Computed values

r²SCAN predicts that MgAl$_3$SiP$_5$ [P2$_1$] has an atomic volume of 20.7 Å3/atom.
r²SCAN gives sulvanite-type copper vanadium telluride [P$\bar{4}$3m] an atomic volume of 25.7 Å3/atom.
r²SCAN+rVV10 gives Li$_3$AgPb$_2$Te$_4$ [P3m1] an atomic volume of 27.8 Å3/atom.
r²SCAN+rVV10 predicts that Li$_4$ZnP$_2$ [Cc] has an atomic volume of 14.1 Å3/atom.
r²SCAN+rVV10 predicts that Tl$_2$ReTcS$_4$ [P1] has an atomic volume of 23.3 Å3/atom.
optB88-vdW predicts that Ta$_2$W$_3$Si$_{10}$ [I4/mmm] has an atomic volume of 14.2 Å3/atom.
r²SCAN gives MgRhIrS$_4$ [Imma] an atomic volume of 18.6 Å3/atom.
HSE predicts that Al4Rh2O9 [P6322] has an atomic volume of 9.5 Å3/atom.
r²SCAN+rVV10 predicts that ternary skutterudite Ge$_3$Ir$_2$Se$_3$ has an atomic volume of 19.8 Å3/atom.
r²SCAN+rVV10 gives K$_2$HgZn$_2$GeTe$_6$ [C2/c] an atomic volume of 33.6 Å3/atom.
r²SCAN+rVV10 gives As2Te2Se [P21/c] an atomic volume of 29.5 Å3/atom.
r²SCAN predicts that In$_6$MoO$_{12}$ [R3] has an atomic volume of 12.9 Å3/atom.
r²SCAN+rVV10 gives MgAl2Te4 [Pmm2] an atomic volume of 32.3 Å3/atom.
r²SCAN predicts that W$_2$CuAl$_4$Si [P$\bar{4}$m2] has an atomic volume of 14.1 Å3/atom.
r²SCAN predicts that NaAgIn$_2$Se$_2$S$_2$ [R$\bar{3}$m] has an atomic volume of 21.9 Å3/atom.
r²SCAN gives Cu$_2$In$_6$O$_5$Br$_5$ [Pmmn] an atomic volume of 21.6 Å3/atom.
HSE gives ordered Mg$_{0.2}$Zn$_{0.8}$Se [P3m1] an atomic volume of 23.8 Å3/atom.
r²SCAN predicts that MoReTc2 [P42/mmc] has an atomic volume of 14.9 Å3/atom.
r²SCAN gives Ba$_7$Cl$_2$F$_{12}$ [P$\bar{6}$] an atomic volume of 19.4 Å3/atom.
HSE predicts that Ba$_2$LaAs$_2$Cl [Pmmn] has an atomic volume of 34.1 Å3/atom.
r²SCAN gives Ge$_2$As$_2$S$_7$ [Pba2] an atomic volume of 34.5 Å3/atom.
r²SCAN+U predicts that BaW$_2$O$_6$ [C2/m] has an atomic volume of 15.7 Å3/atom.
HSE gives WRu$_2$Zn [Fm$\bar{3}$m] an atomic volume of 13.9 Å3/atom.
r²SCAN predicts that Cs2Co3CuAs4 [C222] has an atomic volume of 22.7 Å3/atom.